Simulation summary

binary-encounter-Bethe (BEB) theory on Hartree-Fock orbitals with an ωB97M-V threshold gives gaseous GeMeCl (name: chloro(methyl)germanium) (remark: this method missed its lab check) a maximum total electron-impact ionization cross section of 9.85 Å².
HSE06 on r²SCAN geometries gives an O atom (bonded to 3 In; to 3 In and 1 Zn without the defect; 1.77 Å from the defect) at an O vacancy (charge +2; the missing O was bonded to 3 In and 1 Zn; nearest metals Zn at 2.1 Å, In at 2.5 Å, In at 2.6 Å, In at 2.8 Å and Zn at 3.1 Å) in amorphous In-Ga-Zn-O (In:Ga:Zn = 5:1:3) (remark: such values missed their lab check; a learned potential made the glass; includes a lasting rearrangement of the glass) a ¹⁷O quadrupole coupling C_Q (eQV_zz/h) of 5.07 MHz.
r²SCAN+rVV10 predicts that one Cs adatom on free-standing monolayer h-BN with a four-atom hole (one N and its three neighbours) whose 6 rim atoms each carry one H (remark: not checked against measurements) has a ΔE‡ for passage through the sheet, relative to the landing site of 2.67 eV.
r²SCAN+rVV10 gives non-polar orthorhombic (Pbcn) Hf0.5Zr0.5O2 with Se on 3.12% of the anion sites (fully relaxed Hf16Zr16O62Se2 supercell, one special quasi-random structure) an ECN(Hf) of 5.6, an average bond distance of Hf to its bonded neighbors of 2.084 angstrom, an ECN(Zr) of 5.6, an average bond distance of Zr to its bonded neighbors of 2.102 angstrom, an ECN(O) of 2.9 and an average bond distance of O to its bonded neighbors of 2.093 angstrom.
RPBE predicts that Ni/Rh(111) (single adatom, B step, triangular microfacet) (remark: the same calculation in r2SCAN+rVV10 missed its lab check on metal adatoms) has an adsorption energy at the base of the step, with respect to an isolated atom (negative means binding) of -3.816 eV.
PBE0-D3(BJ)//ωB97X-D3(BJ) gives the gas-phase reaction Sc(iPr)Cl2 + e⁻ → ScCl2⁺ + iPr• + 2 e⁻ (remark: not checked against measurements) a reaction threshold energy from thermochemistry at 0 K of 9.71 eV.
r²SCAN+rVV10//rev-vdW-DF2 gives CH3CH2I(ads) → CH2CH2I(ads) + H(ads) on Ru(0001) at a PF3 precoverage of 2.9 nm⁻² (supercell area of 1.02 nm²) (remark: the same calculation in rev-vdW-DF2 missed its lab check on clean surfaces' barriers; an adsorbed state may be short-lived) an activation barrier for the back reaction starting from separately adsorbed products of 1.10 eV.
r²SCAN+rVV10 gives the reaction Ge-Se + HF → Ge-F + H-Se of one molecule with one Ge-Se bond in GeSe with an amorphous structure (one representative reaction site, 2.37 Å bond, target Ge linked to 2 Se and 2 Ge, leaving-group Se linked to 2 Ge at 107° to that bond) (remark: barely checked against measurements; a learned potential made the glass; probably about 0.2 eV too low, to judge by coupled cluster on molecules) a reaction barrier measured from the free molecule and the empty glass of 1.06 eV.
r2SCAN gives the Sc_Si defect in sinoite (Si2N2O) (in the q = -1 charge state) (remark: such values missed their lab check) a N 1s XPS binding energy shift from the pristine host (initial-state approximation, one atom 3.7 Å away from the defect center) of -0.65 eV.
a mean-field microkinetic model on rev-vdW-DF2 (worse than guessing on published processes) gives thermal NiCl2–SiH2I2 ALD of NiSi onto a NiSi(010) slab terminated by both Ni and Si (axes b < a < c) (doses: 10 Pa for 2 s then 100 Pa for 10 s, with 5 s purges) (remark: this model missed its lab check; growth may be false or begin too cold, as the functionals may put it too far downhill; growth from the precursor alone may be false; some by-products' volatility is assumed; saturation is unsure, as dense layers rebuild the surface; rests on which adsorbates are assumed to crowd each other; the precursor would condense; the film may be impure; by-products leave only because the model's crowding weakens their binding; a dose's limit may be the assumed depth at some temperatures; near this end, the deposit may be partly another silicide or the metal; near this end, growth that counts as self-limited may still rise with the dose) a T_max of the ALD window (temperature scan from 50 to 400 °C) of 300 °C.
r2SCAN gives an O atom (bonded to 4 In; 3.28 Å from the defect) at interstitial H (charge -1; as H on metal; nearest metals In at 1.8 Å, In at 1.9 Å, Ga at 2.8 Å, In at 3.1 Å and In at 3.4 Å) in amorphous InGaO_x (In/Ga = 3/1) (remark: not checked against measurements; a learned potential made the glass; usually not the lowest form at this charge; without the cell's charged background, about 0.2 eV higher per unit of positive charge; with the core hole its sign may differ) an initial-state contribution to the O 1s binding energy shift from the average over O atoms in the defect-free film of 0.50 eV and an initial-state O 1s core-level shift (CLS) from the same atom's binding energy in the pristine structure of 0.04 eV.
HSE06 ΔSCF on r²SCAN+rVV10 geometries predicts that a surface As atom (bonded to 3 Ga, and to Zr of the adsorbate; 0.2 Å below the adsorbate-free surface's top heavy atom) beside intact adsorbed Zr(NMe2)4 on clean GaAs(110) surface (θ = 0.74 nm⁻²) (remark: its lab check passed, but had no case like this; its calibration, in a metal, may not carry over) has an As 3d5/2 core-level binding energy (CLBE, from the surface's pre-adsorption vacuum level, aligned to one measured peak) of 45.35 eV.